MoTe<sub>2</sub> (molybdenum ditelluride) (P2<sub>1</sub>/m) | r2SCAN+rVV10 | Fermi-level density of states g(E<sub>F</sub>) in the presence of SOC 0.19 per eV per atom
ScTeSe (Cmcm), (010) surface, ending in Te over ScSe | r2SCAN+rVV10 | mean in-plane tensile surface stress 1.5 N/m
gersdorffite-P213 (nickel arsenic sulfide), (2 1 0) surface, outermost layer 2 As, subsurface 2 Ni | DFT (r2SCAN) | mean in-plane tensile surface stress 1.0 N/m
MoN<sub>2</sub> (molybdenum dinitride) (P-6m2), (10-10) surface, outermost layer Mo, subsurface 2 N | DFT (r2SCAN) | work function 4.48 eV
perovskite barium zirconium sulfide (Pnma), vanadium substituting for Zr | hybrid DFT (HSE06) | (+/0) thermodynamic transition level above the valence band edge 0.43 eV | (+/0) thermodynamic transition level below the conduction band edge 1.38 eV | (0/−) thermodynamic transition level above the valence band edge 0.64 eV | (0/−) thermodynamic transition level below the conduction band edge 1.17 eV | (−/2−) thermodynamic transition level above the valence band edge 1.50 eV | (−/2−) thermodynamic transition level below the conduction band edge 0.31 eV
NiSi<sub>2</sub>Tb<sub>3</sub> (Pnma), (1 0 1) surface, outermost layer Tb, subsurface Tb and TbSi | DFT (r2SCAN) | mean in-plane tensile surface stress 0.8 N/m
LaNRh<sub>2</sub>Si<sub>2</sub> (I4/mmm), (1 0 1) surface, outermost layer La, subsurface Rh | DFT (r2SCAN) | work function 2.44 eV
fcc strontium, (1 1 0) surface, outermost layer Sr, subsurface Sr | DFT (r2SCAN) | work function 2.61 eV [observed: Sr (fcc, Fm-3m): work function = 2.74 eV (photoelectric)]
CaCrF<sub>5</sub> (C2/c), Ca and Cr on each other's sites, charge: 0 | r2SCAN+U | energy required to interchange two atoms on nearby lattice sites 2.35 eV
Ti2VO4 (Fdd2), (010) surface, ending in 2 O over Ti2V, from the bulk band edges | hybrid DFT (HSE06) | electron affinity 3.04 eV
As<sub>2</sub>CaGa<sub>2</sub> (R-3m), point defect C<sub>As</sub> | r2SCAN with HSE06 band edges | (0/−) thermodynamic transition level above the valence band edge 0.01 eV | (0/−) thermodynamic transition level below the conduction band edge 0.39 eV
B-tantalum pentoxide (C2/c), point defect Pt<sub>Ta</sub> | hybrid DFT (HSE06) (remark: further charges may be stable) | (2+/0) thermodynamic transition level above the valence band edge 0.75 eV | (2+/0) thermodynamic transition level below the conduction band edge 3.95 eV | (0/−) thermodynamic transition level above the valence band edge 1.43 eV | (0/−) thermodynamic transition level below the conduction band edge 3.27 eV | (−/2−) thermodynamic transition level above the valence band edge 3.66 eV | (−/2−) thermodynamic transition level below the conduction band edge 1.05 eV